Simulation summary

With transition-state theory on ωB97M-V//r2SCAN+rVV10, we obtain for the reaction N-H* + SiPh(OMe)3 → N-SiPh(OMe)2* + MeOH (first ligand exchange) on (0001) surface of β-Si3N4 covered by 6.0 NH2 and 6.0 NH per nm² (1.50 nm² surface cell) (remark: r2SCAN+rVV10 missed its lab check on barriers; a higher saddle may lie on the way) a log10 of the rate coefficient in s⁻¹ for crossing the barrier out of the adsorbed state at 100 °C of -2.2, a log10 of the rate coefficient in s⁻¹ for crossing the barrier out of the adsorbed state at 200 °C of 0.8, a log10 of the rate coefficient in s⁻¹ for crossing the barrier out of the adsorbed state at 300 °C of 2.8 and a log10 of the rate coefficient in s⁻¹ for crossing the barrier out of the adsorbed state at 400 °C of 4.2.
Calculations on an ordered monolayer of the phosphonic acid C6H6F9O3P (R-PO(OH)2 → RPO3H* + ½ H2, R = 1H,1H,2H,2H-perfluorohexyl) on clean Mo(110) with rev-vdW-DF2 (remark: not checked against measurements; a small difference, which magnifies errors) yield an incremental reaction energy per added molecule (2.38 → 2.86 nm⁻², negative if exothermic) of -3.0 eV and an incremental reaction energy per added molecule (2.86 → 3.58 nm⁻², negative if exothermic) of -3.1 eV.